First-principles data

BaSc2F8 (C2/m) | HSE06 | calculated band-gap energy 8.04 eV
Cl₆ReV (R3̄) | r2SCAN+U | total magnetic moment per atom 0.00 μB/atom
CdTiTeO6 (P312) | r²SCAN | atomic volume 12.3 Å³/atom
B2 AgMg (Pm3̄m) | r²SCAN | shear modulus 32 GPa | modulus of elasticity 84 GPa